First-principles data

Within r2SCAN, the double perovskite Ba2FeO6W(100) surface (Fm-3m) is found to have a surface energy per unit area of 1.2 J m⁻².
Within r2SCAN+rVV10, the AlHg2LiMg2S6(210) surface (P1) is found to have a surface energy per unit area of 0.6 J m⁻².
Within PBEsol, Ti4Cd4InB6 (P3m1) is found to have a magnetic moment of 0.0 Bohr magnetons per atom.
Within r2SCAN, AsPd6Si (Pmc2_1) is found to have a theoretical bandgap of 0.0 eV.
Within r2SCAN+rVV10, against HSE06's band edges, interstitial H in OsGa2 (Fddd) is found to have an E_f(H_i⁺, E_F = E_VBM) of 1.35 eV.
Experimentally, YCo3 (R-3m) has a saturation moment per atom of 0.38 μB (crystalline, average Co moment). Within r2SCAN, YCo3 (R-3m) is found to have a magnetic moment of 1.0 Bohr magnetons per atom.
Within r2SCAN, C2HfPbTi2 (P6_3/mmc) is found to have a G-modulus of 104 GPa and a Young's modulus of 254 GPa.
Within r2SCAN+rVV10, the Ag11As3GaMoSe16(010) surface (Pm) is found to have a surface energy per unit area of 0.4 J m⁻².
Cl2DyLaO2 (Pmma) was studied in r2SCAN+rVV10, where its ε_STH − ε_VBM equals 2.25 eV, its self-trapping energy of the hole polaron equals 0.70 eV and its hole polaron migration barrier equals 0.28 eV.
O8SSb2Te (P-1) was studied in G0W0 with the Bethe-Salpeter equation (from r2SCAN), where its G0W0-BSE energy of the first direct exciton equals 4.92 eV and its theoretical excitonic binding energy entering the optical bandgap equals 0.85 eV.
In the lab, TiO2 (phase not stated) shows a band gap of 3.2 eV (pure). titanium dioxide(H) was studied in HSE06, where its theoretical bandgap equals 4.2 eV.
Within r2SCAN, ScHf3Ni12 (Im-3m) is found to have an average energy of a set of vacancies of 1.97 eV.
Within r2SCAN, HfMoO4 (P21/c) is found to have a magnetic moment of 0.0 Bohr magnetons per atom.
The (10-15) surface of BiV2Te3I (P3m1) was studied in r2SCAN+D4 (remark: may be polar), where its surface energy per unit area equals 0.5 J m⁻².
Within PBEsol, PtReN2 (P63/mmc) is found to have a mean atomic volume of 11 Å^3/atom.
Within r2SCAN, Li4Mg4Yb (I4/mmm) is found to have a density of 2.39 g cm⁻³, a signed distance to the hull of all other phases (positive above) of 55 meV per atom, a cohesive energy of the solid of 1.70 eV atom⁻¹ and a DOS at the Fermi level of 0.52 per eV per atom.
Within r2SCAN+U, Li2FeW3O12 (P-1) is found to have a mean atomic volume of 11 Å^3/atom.
Ag8Ga7GdHg16S32 (P-42m) was studied in HSEsol, where its density equals 6.38 g cm⁻³ and its signed distance to the hull of all other phases (positive above) equals 20 meV per atom.
Na3LiNiSn4O12 (P2/m) was studied in r2SCAN, where its mean atomic volume equals 13 Å^3/atom.
Within HSE06, FeGaSi (Pmmm) is found to have a theoretical bandgap of 0.0 eV.
Within r2SCAN, CaO9Si4 (P-1) is found to have a magnetic moment of 0.0 Bohr magnetons per atom.
Within r2SCAN, the Au20Co18Ge3(001) surface (I4/mmm) is found to have a surface energy per unit area of 0.9 J m⁻².
Within r2SCAN, the (010) surface of Hf3AlN (Cmcm) is found to have a surface energy per unit area of 2.2 J m⁻².
Within r2SCAN, GeHf2O8Sn (I-42m) is found to have a K_0 of 222 GPa.